DFT results

## amorphous phase of In-Ga-Zn-O with 1:3:6 cation stoichiometry, O atom (bonded to 2 Ga and 2 Zn; 2.98 Å from the defect) at an O vacancy holding one H (charge +1; as H on metal; the missing O was bonded to 2 Ga and 2 Zn; nearest metals Zn at 1.8 Å, Ga at 1.9 Å, Ga at 2.4 Å, Zn at 2.4 Å and Ga at 3.5 Å)
HSE06 on r²SCAN geometries results
remark: such values missed their lab check; a learned potential made the glass
C_Q(¹⁷O): -2.13 MHz

## amorphous In-Ga-O with In:Ga = 3:1, O atom (bonded to 1 In and 2 Ga; 2.88 Å from the defect) at an O vacancy holding one H (charge +1; as H on metal; the missing O was bonded to 3 In and 1 Ga; nearest metals Ga at 1.8 Å, In at 2.2 Å, In at 2.3 Å, In at 2.8 Å and Ga at 3.4 Å)
HSE06 on r²SCAN geometries results
remark: such values missed their lab check; a learned potential made the glass
C_Q(¹⁷O): 5.06 MHz

## a-InGaZnO$_4$ (cooling rate 3 K/ps), O atom (bonded to 1 Ga and 3 Zn; 4.00 Å from the defect) at an O vacancy (charge 0; the missing O was bonded to 2 In and 2 Zn; nearest metals In at 1.9 Å, In at 1.9 Å, Zn at 2.2 Å, Zn at 2.3 Å and Ga at 3.4 Å)
HSE06 on r²SCAN geometries results
remark: such values missed their lab check; a learned potential made the glass
C_Q(¹⁷O): 3.15 MHz

## amorphous Ga-Zn-O with Ga:Zn = 5:1, O atom (bonded to 2 Ga and 1 Zn; 1.89 Å from the defect) at interstitial H (charge +1; as a hydroxyl; nearest metals Ga at 2.4 Å, Ga at 2.4 Å, Ga at 2.5 Å, Ga at 2.9 Å and Zn at 3.1 Å)
LAK on r²SCAN geometries results
remark: such values missed their lab check; a learned potential made the glass
C_Q(¹⁷O): -4.59 MHz